DFT results

At the r2SCAN+rVV10 level, the V_Lu[0] defect in LuAP (LuAlO3) in No. 74 (relative to the pure elements, supercell of 40 atoms) shows a formation energy of 13.5 eV.
According to PET-OMat-S (machine-learned potential), the V_Y[0] defect (12-fold site) in Y6GaBi2 in No. 189 (relative to the pure elements, supercell of 27 atoms) has a formation energy of 1.6 eV.